Simulation summary

rVV10 run on Bi3SbSe2Te4 (R3m, #160), -1.5% axial strain in the [1-100] direction finished: calculated VBM–CBM gap = 0.28 eV
DFT-LDA run on Ti2Ag (I4/mmm, #139), +1% axial strain in the [100] direction finished: calculated VBM–CBM gap = 0.00 eV
HSE06 hybrid DFT run on Zr2S2SeTe (P3m1) finished: calculated VBM–CBM gap = 0.00 eV
HSE06 hybrid DFT run on Al3PAsSb (C222, #21), in the unit cell of Ga3PAsSb finished: calculated VBM–CBM gap = 1.51 eV